DFT results

## P_Rh in RhAl(110) (Al/Rh-terminated, site depth 2.3 Å), optimized geometry has P off its nominal site
rev-vdW-DF2 results
remark: this method missed its lab check on pure metals; metastable, as a structure with a displaced host atom lies lower
substitution energy of P for Rh (P referenced to gas-phase PH3 minus 3/2 H2, Rh to solid Rh): 2.33 eV
segregation energy relative to the equivalent site 4.3 Å below the surface (negative if this site is favored): -0.83 eV

## substitutional O on one Si site 4.2 Å below the Si-terminated TaSi2(10-12) surface, optimized geometry has O off its nominal site
RPBE on rescaled rev-vdW-DF2 geometries results
remark: the same calculation in rev-vdW-DF2 missed its lab check on pure metals
ΔE for host + H2O(g) → host with O replacing one Si + H2(g) + Si(s): 3.04 eV

## B_Sc in Al3Sc(111) (Al/Sc-terminated, site depth 4.9 Å), optimized geometry has B off its nominal site
BEEF-vdW on rescaled rev-vdW-DF2 geometries results
remark: the same calculation in rev-vdW-DF2 missed its lab check on pure metals
substitution energy of B for Sc (B referenced to gas-phase BH3 minus 3/2 H2, Sc to solid Sc): 3.00 eV

## stepped Ru(10-15) with one top-plane Ru atom replaced by Sb
r²SCAN+rVV10 on rescaled rev-vdW-DF2 geometries results
remark: the same calculation in rev-vdW-DF2 missed its lab check on pure metals
substitution energy of Sb for Ru (Sb referenced to gas-phase SbH3 minus 3/2 H2, Ru to solid Ru): -4.24 eV
segregation energy relative to the equivalent site 3.9 Å below the surface (negative if this site is favored): -3.64 eV

## O in place of one Ir atom 2.2 Å below the stepped Ir(211) surface, O relaxes off the site
BEEF-vdW on rescaled rev-vdW-DF2 geometries results
remark: the same calculation in rev-vdW-DF2 missed its lab check on pure metals; metastable, as the impurity lies over 1 eV lower away from the site
ΔE for host + H2O(g) → host with O replacing one Ir + H2(g) + Ir(s): 3.60 eV
segregation energy relative to the equivalent site 4.6 Å below the surface (negative if this site is favored): -0.60 eV

## Zn in place of one Si atom in the top plane of the Si-terminated MnP-type RhSi(011) surface, axes b < a < c
rev-vdW-DF2 results
remark: this method missed its lab check on pure metals
substitutional energy of Zn at the Si site (μ_Zn and μ_Si from the pure solids): 0.75 eV
segregation energy relative to the equivalent site 4.2 Å below the surface (negative if this site is favored): -0.75 eV

## substitutional Ta impurity at a lattice site 4.4 Å beneath the (110) surface of Mo
rev-vdW-DF2 results
remark: this method missed its lab check on pure metals
substitutional energy of Ta at the Mo site (μ_Ta and μ_Mo from the pure solids): -0.53 eV

## substitutional Zn impurity at a lattice site 4.0 Å beneath the (110) surface of Rh
RPBE on rescaled rev-vdW-DF2 geometries results
remark: the same calculation in rev-vdW-DF2 missed its lab check on pure metals; run without spin, though it may be magnetic
substitutional energy of Zn at the Rh site (μ_Zn and μ_Rh from the pure solids): -0.54 eV
segregation energy relative to the equivalent site 5.2 Å below the surface (negative if this site is favored): -0.03 eV